Simulation summary

r2SCAN gives HfTi5N5 (C2/m) a degree of elongation of the equilibrium particle shape of 1, a flatness of the Wulff construction of 1.049, a Wulff area fraction of the main facet family of 33 %, an area-weighted mean surface energy from the Wulff construction of 1.69 J m⁻², a formation energy E_f of 5 nm NPs of -1.638 eV/atom and an ECS sphericity of 0.81.
r2SCAN predicts that Ta3W2 (I4/mmm) has a degree of elongation of the equilibrium particle shape of 1, a flatness of the Wulff construction of 1.08, an area-weighted mean surface energy from the Wulff construction of 3.023 J m⁻², a formation energy E_f of 5 nm NPs of 0.322 eV/atom and an ECS sphericity of 0.95.